DFT results

crystal & symmetry & system & method & remark & result \\
\hline
InAl3N4 & Cm & holes & r2SCAN+SOC & - & Seebeck coefficient at 900 K (doping 1e+18 per cm³) 760 μV/K; Seebeck coefficient at 900 K (doping 1e+19 per cm³) 562 μV/K; Seebeck coefficient at 900 K (doping 1e+20 per cm³) 365 μV/K; Seebeck coefficient at 900 K (doping 1e+21 per cm³) 178 μV/K \\
Mg2Sn2As3P & C2 & CB electrons & HSE06+SOC & - & Seebeck coefficient at 900 K (doping 1e+18 per cm³) -386 μV/K; Seebeck coefficient at 900 K (doping 1e+19 per cm³) -208 μV/K; Seebeck coefficient at 900 K (doping 1e+20 per cm³) -137 μV/K \\
Ca(AsF6)2 & P-4m2 & hole transport & r2SCAN+SOC & The holes are so heavy that they may hop rather than move in bands, which the calculation assumes & Seebeck coefficient at 900 K (doping 1e+18 per cm³) 884 μV/K; Seebeck coefficient at 900 K (doping 1e+19 per cm³) 686 μV/K; Seebeck coefficient at 900 K (doping 1e+20 per cm³) 488 μV/K; Seebeck coefficient at 900 K (doping 1e+21 per cm³) 290 μV/K \\
IrSb2 (iridium antimonide) & P2_1/c & CB electrons & HSE06+SOC & - & Seebeck coefficient at 900 K (doping 1e+18 per cm³) 1 μV/K; Seebeck coefficient at 900 K (doping 1e+19 per cm³) -479 μV/K; Seebeck coefficient at 900 K (doping 1e+20 per cm³) -346 μV/K; Seebeck coefficient at 900 K (doping 1e+21 per cm³) -154 μV/K \\
NbS3-I & - & hole transport & HSE06+SOC & - & Seebeck coefficient at 900 K (doping 1e+18 per cm³) 115 μV/K; Seebeck coefficient at 900 K (doping 1e+19 per cm³) 560 μV/K; Seebeck coefficient at 900 K (doping 1e+20 per cm³) 377 μV/K; Seebeck coefficient at 900 K (doping 1e+21 per cm³) 178 μV/K \\
KNaTe (potassium sodium telluride) & Pnma & CB electrons & HSE06+SOC & - & Seebeck coefficient at 900 K (doping 1e+18 per cm³) -449 μV/K; Seebeck coefficient at 900 K (doping 1e+19 per cm³) -256 μV/K; Seebeck coefficient at 900 K (doping 1e+20 per cm³) -97 μV/K \\
2H-WS2 & P6_3/mmc & hole transport & HSE06+SOC & - & Seebeck coefficient at 900 K (doping 1e+18 per cm³) 580 μV/K; Seebeck coefficient at 900 K (doping 1e+19 per cm³) 384 μV/K; Seebeck coefficient at 900 K (doping 1e+20 per cm³) 200 μV/K; Seebeck coefficient at 900 K (doping 1e+21 per cm³) 83 μV/K \\
SrYSi4N7 & P6_3mc & CB electrons & HSE06+SOC & - & Seebeck coefficient at 900 K (doping 1e+18 per cm³) -603 μV/K; Seebeck coefficient at 900 K (doping 1e+19 per cm³) -407 μV/K; Seebeck coefficient at 900 K (doping 1e+20 per cm³) -229 μV/K; Seebeck coefficient at 900 K (doping 1e+21 per cm³) -97 μV/K \\